Simulation summary

We ran DFT (PBEsol) on W on Al's site in IrAl (space group Pm-3m) (remark: not checked against measurements) and found that its relative formation energy of W (most stable site = 0) under extreme Ir-rich conditions, at which a native defect forms at no energy cost is 1.02 eV, its relative formation energy of W (most stable site = 0) under extreme Al-rich conditions, at which a native defect forms at no energy cost is 1.35 eV and its E<sub>f</sub> − E<sub>f</sub>,min for W sites at mid-range chemical potentials is 1.19 eV.
When a tungsten substitutional on ruthenium (W<sub>Ru</sub>) in RuAl (space group Pm-3m) is calculated with DFT (PBEsol) (remark: not checked against measurements), the relative formation energy of W (most stable site = 0) under extreme Ru-rich conditions, at which a native defect forms at no energy cost is 3.31 eV, the relative formation energy of W (most stable site = 0) under extreme Al-rich conditions, at which a native defect forms at no energy cost is 1.03 eV and the E<sub>f</sub> − E<sub>f</sub>,min for W sites at mid-range chemical potentials is 2.17 eV.
We ran RPBE on off-center W_Co in CoSi<sub>2</sub> (space group Fm-3m) (remark: not checked against measurements) and found that its relative formation energy of W (most stable site = 0) under extreme Co-rich conditions, at which a native defect forms at no energy cost is 1.71 eV, its relative formation energy of W (most stable site = 0) under extreme Si-rich conditions, at which a native defect forms at no energy cost is 0.66 eV and its E<sub>f</sub> − E<sub>f</sub>,min for W sites at mid-range chemical potentials is 1.11 eV.
We ran RPBE on W on Al's site in Al3Zr (space group I4/mmm) (the 4c Al site, D023 structure) (remark: not checked against measurements) and found that its relative formation energy of W (most stable site = 0) under extreme Al-rich conditions, at which a native defect forms at no energy cost is 2.23 eV, its relative formation energy of W (most stable site = 0) under extreme Zr-rich conditions, at which a native defect forms at no energy cost is 0.07 eV and its E<sub>f</sub> − E<sub>f</sub>,min for W sites at mid-range chemical potentials is 0.60 eV.
When a tungsten substitutional on nickel (W<sub>Ni</sub>) in Ni<sub>2</sub>Si (space group Pnma) (the 4c Ni site whose nearest neighbor is Si at 2.29 Å) is calculated with DFT (r2SCAN) (remark: not checked against measurements), the relative formation energy of W (most stable site = 0) under extreme Ni-rich conditions, at which a native defect forms at no energy cost is 0.86 eV, the relative formation energy of W (most stable site = 0) under extreme Si-rich conditions, at which a native defect forms at no energy cost is 0.56 eV and the E<sub>f</sub> − E<sub>f</sub>,min for W sites at mid-range chemical potentials is 0.56 eV.
When a tungsten substitutional on silicon (W<sub>Si</sub>) in MoSi<sub>2</sub> (space group I4/mmm) is calculated with RPBE (remark: not checked against measurements), the relative formation energy of W (most stable site = 0) under extreme Mo-rich conditions, at which a native defect forms at no energy cost is 0.00 eV, the relative formation energy of W (most stable site = 0) under extreme Si-rich conditions, at which a native defect forms at no energy cost is 7.67 eV and the E<sub>f</sub> − E<sub>f</sub>,min for W sites at mid-range chemical potentials is 3.65 eV.
When W on Al's site in CuAl (space group C2/m) (the 4i Al site whose nearest neighbor is Cu at 2.43 Å, cell with β = 125°) is calculated with DFT (PBEsol) (remark: not checked against measurements), the relative formation energy of W (most stable site = 0) under extreme Cu-rich conditions, at which a native defect forms at no energy cost is 0.82 eV, the relative formation energy of W (most stable site = 0) under extreme Al-rich conditions, at which a native defect forms at no energy cost is 1.75 eV and the E<sub>f</sub> − E<sub>f</sub>,min for W sites at mid-range chemical potentials is 1.28 eV.
We ran RPBE on a tungsten substitutional on copper (W<sub>Cu</sub>) in CuAl<sub>2</sub> (space group I4/mcm) (remark: not checked against measurements) and found that its relative formation energy of W (most stable site = 0) under extreme Cu-rich conditions, at which a native defect forms at no energy cost is 0.71 eV, its relative formation energy of W (most stable site = 0) under extreme Al-rich conditions, at which a native defect forms at no energy cost is 0.00 eV and its E<sub>f</sub> − E<sub>f</sub>,min for W sites at mid-range chemical potentials is 0.15 eV.